TiMo [Pm-3m] by DFT (r2SCAN) => N(E) within ~0.2 eV of E_F 1.715 states/eV per atom, mean magnitude of the group velocity on the Fermi surface 4.266 10⁵ m/s
Mo3Al intermetallic [Immm], shear strain of +4.5% between the [010] and [001] directions by rSCAN => N(E) within ~0.2 eV of E_F 0.723 states/eV per atom, mean magnitude of the group velocity on the Fermi surface 3.881 10⁵ m/s